First-principles data

We ran r²SCAN-L on the tin zirconium selenide Sn₂ZrSe₆ (R3̄, rhombohedral) (-1.2% biaxial strain in the (0001) plane) and found that its calculated band gap is 0.4 eV.

When the molybdenum ruthenium silicide MoRu₃Si₂ (P4/mmm, tetragonal) is calculated with hybrid DFT (HSE06), the calculated band gap is 0.0 eV.

We ran HISS on Ti₄AlBi intermetallic (C2/m, monoclinic) and found that its calculated band gap is 0.0 eV.

When the hafnium sulfide HfS₂ (R3̄m, rhombohedral) (at 0.5 GPa) is calculated with r²SCAN+D3(BJ), the calculated band gap is 1.2 eV. In experiments on HfS2 (phase not stated) at ambient pressure, the band gap is 1.96 eV (single crystal, 298 K, indirect, E perpendicular to c, optical transmission).

When rock salt CaO is calculated with CAM-B3LYP, the calculated band gap is 8.5 eV. In the lab, CaO (Fm-3m) shows a band gap of 6.9 eV (direct, from optical data).

When TaNbAsP (Pmm2, orthorhombic) (-3% biaxial strain in the (001) plane) is calculated with hybrid DFT (HSE06), the calculated band gap is 0.0 eV.

We ran hybrid DFT (HSE06) on stannite Cu2ZnGeS4 (I-42m) (+0.8% uniaxial strain along [001]) and found that its calculated band gap is 1.7 eV. In the lab, unstrained Cu2ZnGeS4 (stannite, I-42m) shows a band gap of 2.25 eV (300 K, direct).

When Hf2ZrTi3N6 (C2/m) (-1.6% uniaxial strain along [100]) is calculated with HSE03+SOC, the calculated band gap is 0.0 eV.

When the zirconium vanadium nickel germanide ZrVNi₂Ge₄ (P4mm, tetragonal) (on the lattice of ZrTiNi2Ge4) is calculated with DFT-PBEsol, the calculated band gap is 0.0 eV.

When AlBP₂ (R3m, rhombohedral) (+1.2% shear strain between [1-100] and [0001]) is calculated with DFT-PBEsol, the calculated band gap is 0.3 eV.

When zircon (ZrSiO₄) is calculated with hybrid DFT (HSE06), the calculated band gap is 6.5 eV. As measured, ZrSiO4 (I41/amd) has a band gap of 6.5 eV (body-centred tetragonal, approximate).

When YZrAs2 (R-3m) (on the lattice of YZrP2) is calculated with hybrid DFT (HSE06), the calculated band gap is 0.0 eV.

We ran DFT (r2SCAN) on ZrTiPd (P4/nmm) (+1.6% biaxial strain in the (001) plane, other dimensions held) and found that its calculated band gap is 0.0 eV.

We ran AM05 on Ti₆Mo₂Cu₃Ni intermetallic (I4mm, tetragonal) and found that its calculated band gap is 0.0 eV.

When Hf₂TiMnAl₃ intermetallic (P6mm, hexagonal) is calculated with SCAN+rVV10 (remark: doubtful), the calculated band gap is 0.0 eV.

We ran rev-vdW-DF2 on VPd₂Cu intermetallic (P4/mmm, tetragonal) and found that its calculated band gap is 0.0 eV.

When CaYCuAl intermetallic (F4̄3m, cubic) (on the lattice of CaYCuGa) is calculated with WC, the calculated band gap is 0.0 eV.

When Lu2O3 (Pnma) (on the lattice of Y2O3) is calculated with hybrid DFT (HSE06), the calculated band gap is 4.6 eV. As measured, unstrained Lu2O3 (Ia-3) has a band gap of 5.5 eV.

We ran DFT-PBEsol on BaMgPdZn (Cm) and found that its calculated band gap is 0.0 eV.

When V2MoO8 (Cmm2) is calculated with hybrid DFT (HSE06), the calculated band gap is 2.2 eV.

We ran hybrid DFT (HSE06) on Zn3Al2S5Se (R3) (-1.5% biaxial strain in the (0001) plane) and found that its calculated band gap is 3.6 eV.

We ran DFT (r2SCAN) on ZnAlPS (R3m, rhombohedral) (+1% biaxial strain in the (10-10) plane) and found that its calculated band gap is 2.5 eV.

We ran hybrid DFT (HSE06) on the scandium indium nitride Sc₂InN₃ (P3̄m1, trigonal) (at 4 GPa) and found that its calculated band gap is 2.1 eV.

We ran TASK on the francium barium strontium fluoride Fr₂BaSrF₆ (Fm3̄m, cubic) (-2% biaxial strain in the (111) plane) (remark: doubtful: the cell may not be fully relaxed) and found that its calculated band gap is 8.9 eV.